{"compound": "SiO2/4H-SiC(11-20) interface", "system": "O vacancy (charge +1; spin moment 1 μB; 0.6 Å into the amorphous SiO2 from the interface; nearest its centre are C at 1.7 Å, Si at 2.2 Å and O at 2.3 Å) in a stack", "method": "PBEsol on HSE06 geometries", "remark": "atoms' shifts narrowly missed their lab check; one small model of the interface", "defect-induced initial-state ΔE_B(C 1s) for one atom at a distance of 1.7 Å from the defect center [eV]": -0.69, "defect-induced initial-state ΔE_B(Si 2p) for one atom at a distance of 2.2 Å from the defect center [eV]": 0.58, "defect-induced initial-state ΔE_B(O 1s) for one atom at a distance of 2.3 Å from the defect center [eV]": 0.91, "average initial-state O 1s BE shift due to the defect for 2 atoms 2.5 Å from its center [eV]": 0.54, "defect-induced initial-state ΔE_B(Si 2p) for one atom at a distance of 2.7 Å from the defect center [eV]": 1.26, "defect-induced initial-state ΔE_B(Si 2p) for one atom at a distance of 2.8 Å from the defect center [eV]": 0.34}
{"compound": "halite-type AlN with lutetium replacing 25% of the host cations", "system": "fully relaxed Al36Lu12N48 supercell, one special quasi-random structure", "method": "HSE06 on r2SCAN+rVV10 geometries", "remark": "not checked against measurements", "VBO vs. wurtzite phase, anion-site alignment [eV]": 1.02, "shift of the conduction band minimum from its wurtzite-phase value, referenced to the anions [eV]": -0.44}
{"compound": "ZnTe", "space_group": "F-43m", "system": "W on Zn's site", "method": "r2SCAN+rVV10 with HSE06 band edges", "ZPL energy for electron capture by the +2 charge state [eV]": 1.69, "relaxation energy for electron capture in charge state +2 [eV]": 0.23, "average phonon energy for electron capture in charge state +2 [meV]": 15, "Huang–Rhys factor (lower bound) for electron capture in the +2 charge state": 15.1, "classical ΔE_b for nonradiative electron capture at charge +2 [eV]": 2.29, "300 K emission peak width (FWHM) for capture of a CBM electron by the +2 charge state [eV]": 0.26}
{"compound": "bare TiN(100)", "system": "MoOCl4 adsorbed on a full inhibitor layer of bis(dimethylamino)dimethylsilane (bound by SiMe2(NMe2)2 → SiC4H12N* + C2H6N*; 1.1 per nm²), less one molecule per cell,, 1.78 nm² cell, gas at 10 Pa", "method": "transition-state theory on rev-vdW-DF2//r2SCAN+rVV10", "remark": "not checked against measurements; its electronic state is in doubt; with estimated vibrations", "base-10 logarithm of the equilibrium fractional coverage of the intact adsorbate at 400 °C, without reactions": 0.0}